Simulation summary

compound & space group & case & method & IP (DD-RSH-CAM) [eV] & EA (DD-RSH-CAM) [eV] \\
\hline
Zr2N2Se & P-3m1 & (0001) surface, against: water & DD-RSH-CAM, with the vacuum from r2SCAN & 5.53 & 4.35 \\